## Fe₂LiNaO₁₂Si₄ [C2]
r2SCAN+U results
shortest Si–O bond length: 1.60 Å
shortest Fe–O bond length: 1.92 Å
shortest Li–O bond length: 2.02 Å
shortest Na–O bond length: 2.34 Å

## CuGdSb₂ [P4/nmm]
r²SCAN results
plasma energy ħω_p: 4.60 eV
square root of the mean-square Fermi velocity: 7.51 ×10⁵ m/s
ρ0 × λ: 20.6 ×10⁻¹⁶ Ω m²
lowest plasma frequency ωp: 2.00 eV
largest intraband plasma frequency: 5.45 eV
ρ0λ along the best axis: 15.4 ×10⁻¹⁶ Ω m²

## C26H34N2O4S4 [P-1]
r2SCAN+rVV10 shifted to the HSE06 gap results
RI at 589 nm (vibration direction 5° from a): 1.36
n (λ = 589 nm, E at 46° to c): 1.75
n (λ = 589 nm, E at 44° to c): 3.35

## Cl₈H₂PtRb [P1̄]
r2SCAN+rVV10 shifted to the HSE06 gap results
static refractive index n(0): 2.16
electronic part of the relative permittivity (εel): 4.65
index of refraction at 589 nm: 1.97
birefringence Δn at long wavelengths: 0.465
birefringence value (Δn) at λ = 589 nm: 1.181
absorption threshold for vertical transitions at α = 1 μm⁻¹: 1.37 eV

## B₂Co₂Y [P1̄]
r²SCAN results
n(Y 4d) per atom summed over filled states: 2.0
Y 4d-band center vs. EF (occupied states): -3.12 eV
n(Co 3d) per atom summed over filled states: 7.8
Co 3d-band center vs. EF (occupied states): -2.31 eV
n(B 2p) per atom summed over filled states: 2.6
B 2p-band center vs. EF (occupied states): -3.74 eV

## Y4PtTeS2 [P2/m]
r²SCAN results
density of states at the Fermi level: 0.61 per eV per atom

## CaAg4Au4 [I4/mmm]
r²SCAN results
average imaginary part of the interband relative permittivity (800–2500 nm): 28

## K2AgNbO4 [I-4]
r2SCAN shifted to the HSE06 gap results
static refractive index n(0): 1.80
electronic part of the relative permittivity (εel): 3.26
index of refraction at 589 nm: 1.84
birefringence Δn at long wavelengths: 0.017
birefringence value (Δn) at λ = 589 nm: 0.019
Abbe value: 33